Compound	System	Theory	Remark	ΦBn(P↑) − ΦBn(P↓), averaged over both interfaces [eV]
a shorted capacitor of polar (Pca21) Hf0.5Zr0.5O2 (001) between Ti-ended TiN(111) electrodes	8 cation planes thick, ordered alloy, rock-salt TiN strained to fit the film, abrupt single-domain model, polarization counted from cubic fluorite, with Ti in place of all the outermost cations at its top interface	PBEsol on r2SCAN+rVV10 geometries	not checked against measurements; sensitive to spin; electrons in the film probably pin an interface's barrier	-0.06